Computed values

compound	symmetry	case	method	remark	result
the reaction (Cp)* → cyclo[CCHCHCHCH]* + H* on Si-terminated CoSi2(111) precovered with 2.0 Co(Cp) per nm²	-	1.49 nm² cell	rev-vdW-DF2	-	C-H separation at the saddle point for the dissociating bond 1.53 Å; ν_imag of the transition state (magnitude, slab frozen) 747 cm-1; Q_ads^TS (Bader, net) -0.96 e; ZPVE correction to the forward barrier height -0.15 eV
the gas-phase addition MoO2I2 + H2 → MoH(O)(OH)I2	-	-	PBE0-D3(BJ)//ωB97X-D3(BJ)	not checked against measurements	enthalpy barrier at 298 K with respect to the free reactants on the singlet potential energy surface 159.4 kJ mol⁻¹
a free-standing (101) film of 8 cation layers cut from polar orthorhombic (Pca21) HfO2	-	polar axis c, with 3 H2O taken up on each face per 36 Å² cell	one-shot HSE06 on r²SCAN+rVV10 orbitals and geometries	not checked against measurements	parent-crystal ΔE vs. bulk monoclinic (P21/c) 71.9 meV per cation
amorphous 1:3:6 indium-gallium-zinc oxide	-	O atom (bonded to 2 Ga and 1 Zn; 2.88 Å from the defect) at an O vacancy holding two H (charge +2; as one H on metal and a hydroxyl; the missing O was bonded to 1 In, 1 Ga and 1 Zn; nearest metals Ga at 2.1 Å, Zn at 2.5 Å, In at 2.7 Å, Zn at 3.3 Å and Ga at 3.5 Å)	DFT-r2SCAN	not checked against measurements; a learned potential made the glass; without the cell's charged background, about 0.2 eV higher per unit of positive charge; with the core hole its sign may differ	initial-state chemical shift of the O 1s binding energy from its mean in the defect-free film -0.06 eV; initial-state O 1s core-level shift (CLS) from the same atom's binding energy in the pristine structure 0.18 eV
4H-SiC	P63mc	Ti on Si's site, 4H polytype, quasi-cubic (k) Si site, neutral, 1e20 defects/cm³	PBEsol (partly with r²SCAN force constants) + T-matrix and Boltzmann transport	the same calculation in r2SCAN missed its lab check; from a small supercell, whose images affect the defect strongly	defect contribution to the mean phonon scattering rate at 2 THz 0.27 ns⁻¹; defect contribution to the mean phonon scattering rate at 3 THz 1.6 ns⁻¹; defect contribution to the mean phonon scattering rate at 4 THz 7.2 ns⁻¹; defect contribution to the mean phonon scattering rate at 6 THz 170 ns⁻¹; defect contribution to the mean phonon scattering rate at 8 THz 98 ns⁻¹; defect contribution to the mean phonon scattering rate at 12 THz 54 ns⁻¹
tetragonal P42/nmc ZrO2 with Sc and Nb substituting 12.5% and 12.5% of the cations, respectively	-	fully relaxed Zr24Sc4Nb4O64 supercell, one special quasi-random structure	DFT (LDA)	not checked against measurements	mean electronic dielectric constant 5.69
gas-phase reaction Al(iBu)3 → Al(iBu)2 + iBu	-	-	a collision-limit estimate on r²SCAN-D4//PBE0-D3(BJ)	not checked against measurements	log10 of the upper limit to the high-pressure-limit rate constant (s⁻¹) at 200 °C -11.9; log10 of the upper limit to the high-pressure-limit rate constant (s⁻¹) at 300 °C -6.0; log10 of the upper limit to the high-pressure-limit rate constant (s⁻¹) at 400 °C -1.9
gas-phase dissociative electron attachment e⁻ + Ni(OH)(acac) → Ni(acac)⁻ + OH	-	acac: acetylacetonato	r²SCAN-D4//ωB97X-D3(BJ)	not checked against measurements	thermodynamic threshold (T = 0 K) 3.19 eV
the gas-phase dissociative electron attachment e⁻ + GaCp → Ga + Cp⁻	-	-	B2GP-PLYP-D3(BJ)//ωB97X-D3(BJ)	not checked against measurements	thermodynamic threshold (T = 0 K) 1.90 eV
cubic NiAl (nickel monoaluminide)	No. 221	freestanding 0.61-nm-thick (110)-oriented thin film, 3 layers of atoms, upper face decorated with ordered oxygen adatoms (8.6 nm⁻²), J ∥ [001], T = 300 K	PBEsol on rescaled r²SCAN geometries	not checked against measurements	width-normalized ballistic conductance 6.64 G₀/nm; Sharvin conductance per unit area 0.848 ×10¹⁵ S/m²; Sharvin conductance per unit area relative to the bulk value 0.852; relative conductivity σ/σ_bulk (constant-τ approximation, same τ for both) 0.537; G_bal/G_bal,clean along the same crystal direction 0.706
reduced-density amorphous InGaZnO4 (ρ = 5.53 g cm⁻³)	-	Ga atom (bonded to 4 O at 1.80 to 1.88 Å), no defects, quench #6	r²SCAN with semicore states	such values missed their lab check; a learned potential made the glass	⁷¹Ga QCC (C_Q) 14.9 MHz
Mo((CH3)3CN)2Cl2 adsorbed on Mo(110)	-	-	optB88-vdW//rev-vdW-DF2	the same calculation in rev-vdW-DF2 missed its lab check; some starts fell apart, so it may be short-lived	surface binding energy of the adsorbate, Eb (negative if bound) -5.54 eV; formation energy E_f with respect to solid molybdenum and gaseous CH4, NH3, HCl and H2 -0.56 eV
polar orthorhombic (Pca21) Hf0.5Zr0.5O2 with Ti on 9.38% of the cation sites	-	stress-free boundary conditions, one quasirandom Zr15Hf14Ti3O64 simulation cell, whole-cell polarization switching that swaps polar and spacer layers	DFT-PBEsol	not checked against measurements	total energy change on polarization reversal with the dopant configuration frozen 0.4 meV per formula unit; spontaneous polarisation along c, taken as half the switched charge 51.7 μC/cm2
aqueous Si-O bond rupture in the SiF3-OSi(NH2)3 cluster model of Si oxynitride with HF2⁻ as the etching species	-	associative attack at 1 molar etchant, with 3 more water molecules included explicitly	r²SCAN-D4/SMD//B3LYP-D4	this method missed its lab check	maximum Gibbs energy rise from the reactants or any minimum to a later transition state at 25 °C 55.8 kJ mol⁻¹; decadic logarithm of the Eyring–Polanyi rate per bond in s⁻¹ at 25 °C with etchant at 1 mol dm⁻³ 3.0
Pt adatom on free-standing monolayer 2H-MoS2	-	-	DFT-HSE06	such values missed their lab check	(0/−1) thermodynamic transition level above the valence band edge 2.57 eV; (0/−1) thermodynamic transition level below the conduction band edge -0.34 eV; vacuum-aligned ε(0/-1) -3.81 eV
amorphous Ga-Zn oxide (Ga:Zn = 5:1)	-	O atom (bonded to 3 Ga; to 4 Ga without the defect; 2.32 Å from the defect) at an O vacancy (charge 0; the missing O was bonded to 2 Ga and 2 Zn; nearest metals Zn at 1.6 Å, Ga at 1.6 Å, Zn at 2.2 Å, Ga at 2.3 Å and Ga at 3.2 Å)	LAK on r²SCAN geometries	such values missed their lab check; a learned potential made the glass	C_Q(¹⁷O) 5.19 MHz